Q: What does rev-vdW-DF2 give for the CCF$_2$ adsorbate on Rh(100)?
A: The q$_{Bader}$(ads) is -0.55 e, the ΔΦ (after minus before adsorption) at one adsorbate per 1.16 nm² is 0.20 eV and the maximum harmonic vibrational wavenumber of the adsorbate is 1274 cm-1.

Task: estimate the r2SCAN + Landauer transport result for interstitial F at the Σ5 (310)[001] symmetric tilt grain boundary in θ-CuAl2 (2.2 solute atoms/nm²) (remark: this method missed its lab check on pure metals' clean boundaries; may include another fault beside the boundary; may not be converged).
Answer: excess specific resistance relative to the clean boundary 0.235 fΩ m², ASR (area-specific resistance) 0.737 fΩ m², electron reflection coefficient R (mean) 40.5 % and conductance per area from the Landauer formula 0.5497 ×10¹⁵ S/m²

Q: What does r2SCAN give for the 11 non-hydroxyl O atoms (those within 4 Å of the defect) at interstitial H (charge +1; as a hydroxyl; nearest metals In at 2.7 Å, In at 2.7 Å, In at 2.7 Å, In at 3.2 Å and In at 3.8 Å) in amorphous In$_2$O$_3$ (remark: not checked against measurements; a learned potential made the glass; the structure isn't a minimum in HSE06; without the cell's charged background, about 0.2 eV higher per unit of positive charge)?
A: The average initial-state O 1s core-level binding energy shift relative to the same atoms in the defect-free structure is 0.12 eV.

Q: What does binary-encounter-Bethe (BEB) theory on G0W0 levels//ωB97X-D3(BJ) give for gaseous TeBr (name: tellurium monobromide) (remark: not checked against measurements)?
A: The total electron-impact ionization cross section at 70 eV is 9.85 Å², the total electron-impact ionization cross section at 100 eV is 8.94 Å², the total electron-impact ionization cross section at 200 eV is 6.42 Å², the total electron-impact ionization cross section at 500 eV is 3.49 Å² and the total electron-impact ionization cross section at 1000 eV is 2.05 Å².

Q: What does DD-PBE0 on HSE06 geometries give for an interstitial Fe atom paired with substitutional Au in Si (charge 0, spin 3/2, about Cs symmetry, nucleus: Si with 4 Si at 2.34 to 2.40 Å and 1 Fe at 2.61 Å, 2.61 Å from the atom with the most spin)?
A: The local spin population from Voronoi analysis is 0.041 electrons.

Task: estimate the PW6B95-D3(BJ)//ωB97X-D3(BJ) result for the gas-phase protolysis NbCp(CO)4 + N2H4 → Nb(NH2NH)(CO)4 + CpH (remark: the same calculation in ωB97M-V missed its lab check on transition metals' reaction enthalpies).
Answer: enthalpy change of the reaction at 298 K 144.2 kJ mol⁻¹

Task: estimate the DD-PBE0 on HSE06 geometries result for Mg on Si's site next to Si on N's site in β-Si3N4 in P63/m (charge -2, spin 1/2, on the N site with 3 Si at a mean 1.74 Å, about Cs symmetry).
Answer: net unpaired spin on all magnesium atoms combined 0.11 electrons, net unpaired spin on all nitrogen atoms combined 0.28 electrons and net unpaired spin on all silicon atoms combined 0.61 electrons

Q: What does harmonic transition-state theory on rev-vdW-DF2 give for the reaction SiCl$_3$* → SiCl$_2$* + Cl* on Ni-terminated δ-Ni$_2$Si(100) (axes b < a < c) precovered with 5.7 SiCl per nm² (cell cross-section 1.05 nm^2) (remark: this method missed its lab check on clean surfaces' barriers; the layer rearranges into a higher form than its reference, and a lower one may exist)?
A: The log₁₀ of the forward rate constant k$_f$ (s⁻¹) at 200 °C is 11.6, the log₁₀ of the forward rate constant k$_f$ (s⁻¹) at 300 °C is 11.8, the log₁₀ of the forward rate constant k$_f$ (s⁻¹) at 400 °C is 11.9 and the common logarithm of the rate constant of the back reaction in s⁻¹ per site, at 300 °C and unit coverages is 7.4.

Task: estimate the r2SCAN+rVV10 result for the ligand transfer F* + Al(CH3)3 → CH3* + AlF(CH3)2, which hands CH3 to a top Hf atom (originally bonded to 6 F; already with 1 CH3 in place of as many F) on HfF4(100) (1.52 nm² cell) (remark: not checked against measurements).
Answer: ΔE of the deepest bound state found vs. the separated reactants -1.57 eV

Q: What does r2SCAN+rVV10 give for polar orthorhombic (Pca21) Hf0.5Zr0.5O2 with Ti on 12.5% of the cation sites (clamped to the polar phase's (001) plane at -2% biaxial strain, in its own lowest orientation, one quasi-random Hf14Zr14Ti4O64 cell) (remark: not checked against measurements)?
A: The energy referenced to the polar Pca21 film is -17.1 meV per formula unit.

Q: What does HSE06 give for an interstitial H atom paired with substitutional Ca on the Al site in AlN (minimum-energy configuration at every charge state) (remark: not checked against measurements)?
A: The lowest diagonal component of the elastic dipole tensor in its principal axes, for charge state +1 and a Fermi level at the valence band edge (positive if it swells the crystal) is 16.2 eV, the elastic dipole P$_{mid}$ (intermediate eigenvalue, positive for outward expansion of the crystal), charge +1, E$_F$ = VBM is 16.4 eV and the maximum principal elastic dipole, charge +1, E$_F$ − E$_{VBM}$ = 0 (positive for expansion) is 21.9 eV.

Q: What does PBEsol on r2SCAN geometries give for vacancy-mediated Co diffusion in MoSi$_2$ in #139 (Si sublattice, paired with V_Si, rich limits at the elemental references or the onset of spontaneous vacancy formation, other compounds not considered) (remark: the same calculation in r2SCAN missed its lab check; may not be converged with the cell's size; an upper bound; diffusion in real samples may be far faster)?
A: The Mo-rich activation energy for diffusion via equilibrium vacancies is 2.24 eV and the Si-rich activation energy for diffusion via equilibrium vacancies is 3.14 eV.

Task: estimate the PBEsol result for diffusion of the Ni$_{Be}$-V$_{Be}$ complex in wurtzite BeO (path: the lowest for long-range travel within one plane, charge -2) (remark: a rival form or path lies close; the supercell may bias an open shell's anisotropy; not checked against measurements).
Answer: dE_m/dε for in-plane biaxial strain, (001) plane (ε > 0 in tension) -112 meV/%, minimum strain derivative of the migration barrier over orientations, uniaxial stress along [100] (tensile strain positive) -109 meV/% and (∂E$_m$/∂ε)_max over orientations, uniaxial stress along [100], tension positive 31 meV/%

Task: estimate the r2SCAN+rVV10 result for polar o-Hf$_{0.5}$Zr$_{0.5}$O$_2$ with 3.12% of the cations replaced by Ba and 1.56% of the O sites left vacant as compensation (Zr$_{16}$Hf$_{15}$BaO$_{63}$ SQS supercell, one configuration, matched to the polar phase's (001) plane at -2% biaxial strain, own lowest-energy orientation).
Answer: cell volume per cation 33.76 Å3 and mean biaxial stress (tension positive) -0.6 GPa

Q: What does LC-ωPBE-D3(BJ)/SMD//B3LYP-D4 with no outer waters and a literature proton hydration energy give for the formation of neutral [Au(SO$_4$)(OH)(H$_2$O)$_2$] and H⁺ from the [Au(HSO$_4$)(OH)(H$_2$O)$_2$]⁺ cation in water (ligand, in any protonation state: sulfate) (remark: the same calculation in ωB97M-V/SMD missed its lab check; the method's mean absolute error on like measurements is 4.1 log units)?
A: The pK_a at 25 °C is -8.5.

Q: What does r2SCAN give for an extra C atom in amorphous Ta75Si25 (in one cell, at the highest saddle of the easiest endless path, with nearby atoms Si 1.95, Ta 2.04, Ta 2.06, Ta 2.16, Ta 2.46 Å away) (remark: a learned potential made the glass)?
A: The Bader charge on C is -1.86 e, the est. partial vol. of C is 6.9 Å3 and the maximum atomic displacement in the host (occurring for Ta) is 0.42 Å.

Q: What does r2SCAN give for substitutional Cl on the C site in 4H-SiC (polytype 4H, hexagonal C lattice position, uncharged, paramagnetic with 1 unpaired e⁻)?
A: The on-site spring constant k$_{min}$ of chlorine in the most compliant direction is 7.3 eV/Å², the middle eigenvalue of the on-site force-constant matrix of Cl is 11.1 eV/Å² and the largest eigenvalue of the on-site force-constant matrix of Cl is 12.3 eV/Å².

Task: estimate the optB88-vdW//rev-vdW-DF2 result for the dissociation of adsorbed Si$_2$H$_6$ into adsorbed SiH$_3$SiH$_2$ and H on the I-covered, Si-terminated NbSi$_2$(10$\bar{1}$2) surface (5.2 I nm⁻²) (cell cross-section 1.53 nm^2) (remark: the same calculation in rev-vdW-DF2 missed its lab check on clean surfaces' barriers; the layer rearranges into a higher form than its reference, and a lower one may exist; no saddle, as the path falls straight to the products).
Answer: energy at the proposed path's maximum minus that of the non-interacting adsorbed products 0.73 eV

Task: estimate the r2SCAN+rVV10 result for pristine rutile SnO$_2$(110) after adsorption of 0.8 HF/nm² (1.29 nm^2 surface supercell) (remark: from a provisional projection; sensitive to the slab's thickness).
Answer: initial-state average ICOHP of the back bonds to O left unbroken, for surface Sn that gains 1 added F neighbors -5.00 eV and ICOHP_avg,after of retained Sn–O back bonds for surface Sn coordinated by 1 added F -4.47 eV

Q: What does HSE06 give for Co on Hf's site in HfSiO4 in I41/amd (charge +1, spin 3, about C1 symmetry, nucleus: O with 1 Si at 1.63 Å, 1 Co at 1.97 Å and 1 Hf at 2.25 Å, 1.97 Å from the atom with the most spin) (remark: a lower, rearranged state exists; the ground state is unsure; the sign means little, as η is near 1)?
A: The electric quadrupole interaction constant eQV_zz/h of O-17 is -3.09 MHz and the asymmetry parameter η is 0.95.

Q: What does LAK on r2SCAN geometries give for a Zn atom (bonded to 5 O; 3.50 Å from the defect) at interstitial H (charge -1; as H on metal; nearest metals Ga at 1.6 Å, Ga at 2.3 Å, Ga at 2.5 Å, Ga at 2.7 Å and Ga at 3.0 Å) in amorphous mixed oxide of indium, gallium and zinc in the atomic proportions 2:3:1 (remark: such values missed their lab check; a learned potential made the glass; usually not the lowest form at this charge)?
A: The electric quadrupole interaction constant C_Q(⁶⁷Zn) is -24.3 MHz.

Q: What does r2SCAN on HSE06 geometries give for substitutional Si on the B site paired with substitutional Be on the B site in h-BN in #194 (at the measured lattice, charge +1, spin 1/2, about C1 symmetry, nucleus: B with 3 N at 1.42 to 1.46 Å, 1.46 Å from the atom with the most spin)?
A: The C$_Q$(¹¹B) is 3.76 MHz and the local spin population from Voronoi analysis is -0.013 electrons.

Q: What does LC-ωPBE-D3(BJ)/SMD//B3LYP-D4 give for the aqueous cleavage of the Si-Si bond of SiH(SiH3)2-SiH3 (a cluster model of silicon) by OH⁻ (2 further explicit waters, etchant at 1 mol/L, associative path) (remark: this method missed its lab check)?
A: The maximum Gibbs energy rise from the reactants or any minimum to a later transition state at 25 °C is 66.5 kJ mol⁻¹ and the base-10 logarithm of the per-bond Eyring rate in s⁻¹ at 25 °C and an etchant concentration of 1 mol L⁻¹ is 1.1.

Q: What does DD-r2SCAN give for Ag on In's site in zinc-blende InP in F-43m (in its lowest form at each charge)?
A: The lowest eigenvalue of the elastic dipole tensor in charge state 0 (positive for lattice expansion) is -4.7 eV, the P$_2$ (q = 0), elastic dipole tensor eigenvalue with P$_1$ ≤ P$_2$ ≤ P$_3$ (positive for expansion) is -3.9 eV and the largest eigenvalue of the defect force-dipole tensor at charge 0 (positive when the defect expands the lattice) is 1.5 eV.